one Ru adatom on strained Ti(0001) (ε_xx = ε_yy = +1.5%) / DFT-PBEsol / shortest adatom–Ti bond length at the global-minimum site: 2.32 angstrom / adatom height at the lowest-energy site, relative to the outermost atom of the clean surface: 1.54 angstrom / unsigned Hirshfeld spin moment of the adatom in its ground-state adsorption site: 0.00 μ_B